Computed values

formula & case & method & remark & initial-state Bader charge of Zr (no core hole) [e] & Bader charge on core-ionised Zr, counting the hole's positive charge [e] \\
\hline
ZrO₂(1̄11) (monoclinic, hydroxylated, bridging OH at 4.5 nm⁻²) & surface Zr atom (bonded to 7 O, and to O of the adsorbate; 1.7 Å below the adsorbate-free surface's top heavy atom) beside intact adsorbed Si(nPr)(OMe)3, coverage 0.75 per nm² & r²SCAN on r²SCAN+rVV10 geometries & a bond of the surface opens & 2.65 & 2.69 \\